First-principles data

Within RPBE//rev-vdW-DF2, H adlayer on the mixed Si/Ti-terminated Ti<sub>5</sub>Si<sub>3</sub>(0001) surface (slab area 1.44 × 10⁻¹⁴ cm² per cell) (remark: not checked against measurements; its magnetic state may differ from rev-vdW-DF2's) is found to have an adlayer formation energy per adsorbate at 2.1/nm², with gas-phase H<sub>2</sub> as the reference state of -1.17 eV, an adlayer formation energy per adsorbate at 4.2/nm², with gas-phase H<sub>2</sub> as the reference state of -0.75 eV, an adlayer formation energy per adsorbate at 14.6/nm², with gas-phase H<sub>2</sub> as the reference state of -0.29 eV and an adlayer formation energy per adsorbate at 23.6/nm², with gas-phase H<sub>2</sub> as the reference state of -0.06 eV. Within r2SCAN, iron replacing zinc at the prismatic stacking fault on the (11-20) plane in hexagonal ZnO (space group P6<sub>3</sub>mc) (R = 1/2[1-101], q = +1) is found to have a magnetic moment of Fe at the site nearest the fault plane of 4.01 Bohr magnetons and a magnetic moment of the iron atom at a site remote from the fault plane of 4.02 Bohr magnetons. Within rev-vdW-DF2//r2SCAN+rVV10, the etch step (*Si)GeI3 → *SiI + GeI2(g) (GeI2 leaving) on Si(111):H (1 H per top Si) (simulation box with 1.15 nm² in-plane area) (remark: r2SCAN+rVV10 missed its lab check on barriers) is found to have an activation energy of 0.79 eV. Within HSE06 on r2SCAN geometries, an In atom (bonded to 6 O; 3.88 Å from the defect) at interstitial H (charge -1; as H on metal; nearest metals Zn at 1.8 Å, In at 1.9 Å, Zn at 2.0 Å, Zn at 3.0 Å and In at 3.1 Å) in amorphous In-Zn oxide (In:Zn = 1:1) (remark: such values missed their lab check, which had only other elements; a learned potential made the glass; it may ionize in a larger cell; usually not the lowest form at this charge) is found to have a ¹¹⁵In nuclear quadrupole coupling constant (C_Q) of -131 MHz. An interstitial Cr atom in diamond-cubic Ge (chemical potentials referenced to the elemental phases) was studied in rev-vdW-DF2 with HSE06 band edges (remark: an unsure finite-size correction; a lower state may be missing; not checked against measurements), where its midgap formation energy equals 2.54 eV and its most stable charge state with the Fermi level at midgap equals 1 e. the reaction Mo(acac)* + O* → Mo(CH3C(O)CHC(CH2)O)* + OH* on Mo(111) (acac: acetylacetonate) was studied in optB88-vdW//rev-vdW-DF2 (remark: the same calculation in rev-vdW-DF2 missed its lab check), where its activation energy relative to the separately adsorbed reactants equals 0.82 eV. the gas-phase ion-pair formation e⁻ + Zn(allyl) → Zn⁺ + allyl⁻ + e⁻ was studied in r2SCAN-D4//ωB97X-D3(BJ) (remark: not checked against measurements), where its thermochemical onset at 0 K equals 9.20 eV. An O atom (bonded to 2 In, 1 Ga and 1 Zn at 1.87 to 2.30 Å) in amorphous oxide with a metal composition of In:Ga:Zn = 4:2:3 (defect-free, melt-quenched sample 6) was studied in LAK on r2SCAN geometries (remark: such values missed their lab check; a learned potential made the glass), where its ¹⁷O NMR quadrupolar coupling parameter C_Q equals -1.96 MHz. 5-atom Au cluster on the Ir(111) surface (best structure from the search, no reaction with the substrate) was studied in PBEsol (remark: the same calculation in r2SCAN+rVV10 missed its lab check; a larger cell may hold a lower, longer shape), where its detachment energy of one atom to an isolated adatom equals 0.39 eV. Within PBEsol, the band of the skeletal bend at N bonded to two C and Hf (mixed with the torsion of CH3 bonded to N; torsion of CH3 bonded to C; one mode per cell) at the reacting site before the step O-H* + O-Hf(NEtMe)3* → (O)2Hf(NEtMe)2* + HNEtMe (earlier: Hf(NEtMe)4 binds at O-H and loses NEtMe as HNEtMe) on amorphous SiO<sub>2</sub> surface carrying 4.1 × 10¹⁴ OH/cm² (computational cell 1.5 nm² in area) (remark: such values missed their lab check in r2SCAN+rVV10; one small patch, and a learned potential made the glass; less sure, as it couples to atoms that were held) is found to have a wave number (harmonic) of 315 cm⁻¹. hexagonal wurtzite AlN containing scandium on 50% of cation sites, arranged as whole columns along [0001] (no external stress, supercell composition Al<sub>24</sub>Sc<sub>24</sub>N<sub>48</sub>, one polar domain) was studied in PBEsol (remark: functionals disagree widely), where its effective thin-film piezoelectric constant d33,f, clamped in plane, along c equals 46.59 pm/V. the aqueous cleavage of the Ga-P bond of GaCl2(H2O)-PH2 (a cluster model of GaP) by HF (3 further explicit waters, etchant at 1 mol/L, a path on which the metal first binds the new group) was studied in ωB97M-V/SMD//B3LYP-D4 (remark: this method missed its lab check; includes the metal's uptake of water; the metal may hold too few waters), where its electronic energy of the product complex relative to the isolated reactants equals -65.1 kJ mol⁻¹. Within rev-vdW-DF2, a 5-layer stack of MoS2 in AbA BcB CaC AbA CaC stacking (stacking sequence read from the bottom up, capital letters denote anions) (remark: not checked against measurements) is found to have an in-plane lattice constant held at the single-layer value of 3.163 angstrom, a binding energy per pair of adjacent layers of 22.66 meV Å⁻², a change in electrostatic potential from the bottom vacuum to the top vacuum of -126.2 mV and a vertical electric polarisation P_2D (upwards taken as positive) of -1.117 pC/m. Within PBE0-D3(BJ)/SMD//B3LYP-D4, F⁻ attack on a Si(OSiH<sub>3</sub>)<sub>2</sub>(OH)-OSiH<sub>3</sub> cluster representing SiO<sub>2</sub> with Si–O bond rupture in aqueous medium (1 M etchant, 3 more waters treated explicitly, associative channel) (remark: this method missed its lab check; the change with temperature is unreliable) is found to have a log10 k (Eyring, per bond, k in s⁻¹, 80 °C, 1 M etchant) of -0.4. Within LAK on r2SCAN geometries, an O atom (bonded to 3 Ga at 1.83 to 2.07 Å) in non-crystalline Ga<sub>2</sub>O<sub>3</sub> (defect-free, melt-quenched sample 3) (remark: such values missed their lab check; a learned potential made the glass) is found to have a ¹⁷O NMR quadrupolar coupling parameter C_Q of 4.12 MHz. Within HSE06 on r2SCAN geometries, an O atom (bonded to 1 In, 1 Ga and 2 Zn at 1.85 to 2.12 Å) in amorphous oxide with a metal composition of In:Ga:Zn = 1:3:6 (defect-free, melt-quenched sample 2) (remark: such values missed their lab check; a learned potential made the glass) is found to have a ¹⁷O NMR quadrupolar coupling parameter C_Q of 2.37 MHz. Within r2SCAN on HSE06 geometries, a N-on-O antisite defect in sinoite (Si<sub>2</sub>N<sub>2</sub>O) (charge 0, spin 1/2, about Cs symmetry, nucleus: N with 3 Si at 1.72 to 1.73 Å, 2.76 Å from the atom with the most spin, mean of 2 alike) (remark: in a test radical the isotropic part was over 25% off the all-electron value) is found to have a ¹⁴N isotropic hyperfine coupling constant of 2.23 MHz and a ¹⁴N anisotropic hyperfine constant b (A∥ = a + 2b) of 2.22 MHz. the Σ3 (111)[1-10] symmetric tilt grain boundary in rock-salt MgO was studied in r2SCAN (remark: not checked against measurements), where its ideal fracture energy referenced to plain, relaxed crystal surfaces equals 10.80 J/m2 and its work of cohesion of the perfect crystal across the grain-boundary planes equals 11.49 J/m2. an adlayer of vtms on Cu(111) (1.41 nm² cell, vtms: vinyltrimethylsilane, SiC5H12) was studied in rev-vdW-DF2, where its work function for an areal density of 0.7 adsorbates per nm² equals 4.39 eV, its Δq<sub>Bader</sub> per adsorbate (mean, negative for electron gain) at 0.7 nm⁻² equals -0.07 e, its work function for an areal density of 1.4 adsorbates per nm² equals 4.02 eV, its Δq<sub>Bader</sub> per adsorbate (mean, negative for electron gain) at 1.4 nm⁻² equals -0.09 e, its work function for an areal density of 2.1 adsorbates per nm² equals 3.79 eV and its Δq<sub>Bader</sub> per adsorbate (mean, negative for electron gain) at 2.1 nm⁻² equals -0.12 e. cleavage of the PO–I bond in gas-phase POI was studied in ωB97M-V//ωB97X-D3(BJ) (remark: not checked against measurements), where its bond dissociation energy (BDE) at 0 K equals 2.26 eV. A Re dopant on a Zr site in t-ZrO<sub>2</sub> was studied in r2SCAN (remark: the spin is unsure), where its μ_Re in the PAW sphere at defect charge state q = +1 equals 1.60 Bohr magnetons and its μ_Re in the PAW sphere at defect charge state q = 0 equals 0.84 Bohr magnetons. Within ωB97M-V//ωB97X-D3(BJ), cleavage of the RuH<sub>2</sub>–H bond in gas-phase RuH<sub>3</sub> (remark: not checked against measurements) is found to have a bond dissociation energy (BDE) at 0 K of 2.50 eV. Pca21-phase ZrO<sub>2</sub> doped with 6.25% La and 3.12% Ti (cation-site basis) and containing 1.56% compensating O vacancies (O-site basis) (fully relaxed, one Zr<sub>29</sub>La<sub>2</sub>TiO<sub>63</sub> SQS, uniform shift-across (SA) switching path through Pbcm, O passing through the cation planes) was studied in r2SCAN+rVV10, where its transition-state cell volume normalised by the number of cation sites equals 33.62 Å^3 and its calculated band gap (at the transition state) equals 3.5 eV. Within r2SCAN+rVV10, a short-circuited TaC(111)/Al<sub>0.67</sub>Sc<sub>0.33</sub>N(0001)/TaC(111) capacitor with a wurtzite film and C-terminated electrodes (8 cation planes in the film, cation-ordered with zigzag chains of the minority species, lattice mismatch taken up by straining the rock-salt TaC, sharp-interface monodomain model) (remark: not checked against measurements) is found to have a mid-film out-of-plane polarization as a fraction of the bulk value of 102 %. Within HSE06, a P dopant on an O site in m-HfO<sub>2</sub> (on O bonded to 3 Hf at 2.08 Å on average, magnetization 0 μB per cell at charge +7 and 1 μB per cell at charge +6) (remark: it has rearranged away from the named sites; one charge is never the lowest (negative U); an unsure charge correction; such energies were too low in their lab check) is found to have a vertical emission energy for radiative electron capture at charge state +7 of 1.31 eV and an E<sub>opt</sub> (vertical), electron photoionization to the conduction band from charge +6 of 5.22 eV. Within ωB97M-V//r2SCAN+rVV10 with a CCSD(T) cluster correction, the reaction H(g) + Cl* → HCl(g) (abstraction by a radical) at a surface Si atom at a step's edge on H-covered 4H-SiC(000-1) with bilayer steps, apart from the reacting sites (neighbouring Si site occupied by H, cell area 2.62 nm²) (remark: r2SCAN+rVV10 missed its lab check on barriers) is found to have an E<sub>a</sub> from the adsorbed state of 0.75 eV, a ΔE<sub>TS</sub> with reactants at infinite separation as reference of 0.74 eV, a reverse activation barrier measured from the adsorbed final state of 0.57 eV and an E<sub>a</sub>,overall incl. desorption (largest energy increase from any state to a later one) of 0.75 eV. Within LAK, hexagonal Zr<sub>5</sub>Sn<sub>3</sub>N (space group P6<sub>3</sub>/mcm) (r2SCAN-relaxed structure) is found to have a ballistic-limit conductance per cross-sectional area, current crossing the (0001) plane of 0.355 ×10¹⁵ S/m², a ballistic-limit conductance per cross-sectional area, current crossing the (10-10) plane of 0.239 ×10¹⁵ S/m², a ballistic-limit conductance per cross-sectional area, current crossing the (11-20) plane of 0.241 ×10¹⁵ S/m² and a ballistic-limit conductance per cross-sectional area, current crossing the (10-11) plane of 0.326 ×10¹⁵ S/m². The reaction HfBr4* → Hf vacancy + HfBr4(g) at a top Hf atom (originally bonded to 6 F) on HfF<sub>4</sub> (100) (periodic surface cell, 1.52 nm² in area) was studied in r2SCAN+rVV10 (remark: not checked against measurements; a state may be metastable), where its desorption energy of the volatile etch product equals 1.97 eV. The reaction O-H* + MoO2Cl2 → O-MoO2Cl* + HCl at a full inhibitor layer of acetic acid (bound by AcOH + OH* → C2H3O2* + H2O; 5.7 per nm²), less one molecule per cell, on wurtzite CoO(0001) with 5.7 bridging OH per nm² (a model of cobalt's native oxide) (1.40 nm² cell) was studied in optB88-vdW//r2SCAN+rVV10 (remark: not checked against measurements; a higher saddle may lie on the way; this method nearly closes the oxide's gap), where its ΔE‡ relative to the separated reactants equals -1.10 eV, its activation barrier relative to the adsorbed state equals 0.77 eV and its ΔE‡ shift of the TS level by the inhibitor (inhibited − uninhibited, best site on each) equals 0.33 eV. monolayer H-WTe2 on a polar monolayer of α-In2Se3 (2×2 on √3×√3 cells, rotated by 30°, the polar layer strained to fit, the polar layer's dipole towards H-WTe2, which lies on its fourfold side) was studied in rev-vdW-DF2 with spin-orbit coupling (remark: not checked against measurements), where its valence band maximum relative to the vacuum above (at K in the supercell's folded zone) equals -4.646 eV, its VBM weight on layer 1 from the bottom equals 0.00 %, its VBM weight on layer 2 from the bottom equals 100 %, its conduction band minimum at the supercell Γ point relative to the vacuum level above equals -4.316 eV, its wavefunction weight on layer 1 from the bottom at the conduction band edge E<sub>c</sub> equals 82 % and its wavefunction weight on layer 2 from the bottom at the conduction band edge E<sub>c</sub> equals 18 %. gaseous GeMe2(tBu)⁻ (singlet, anion of: (tert-butyl)dimethylgermanium) was studied in ωB97X-D3(BJ), where its zero-point vibrational energy equals 5.227 eV. Within r2SCAN ΔSCF on r2SCAN+rVV10 geometries, an I atom (bonded to Ti, and to 3 Ru of the surface; one of 2 alike) of intact adsorbed TiI4 on Ru(0001)-(2×2) with 0.25 ML of O in hcp sites (0.99 nm⁻² coverage) (remark: not checked against measurements; partly dissociated, with a bond stretched by over 18%; at best metastable, as a reacted form is lower; a bond of the surface opens) is found to have a core-level I 3d5/2 binding-energy shift (relative to I bonded to Ti in gaseous titanium tetraiodide, after adding the adsorbate-free surface's work function) of -1.02 eV, an initial-state part of the I 3d5/2 shift (relative to I bonded to Ti in gaseous titanium tetraiodide, after adding the adsorbate-free surface's work function) of 1.36 eV and a final-state (screening) part of the I 3d5/2 shift (relative to I bonded to Ti in gaseous titanium tetraiodide, after adding the adsorbate-free surface's work function) of -2.38 eV.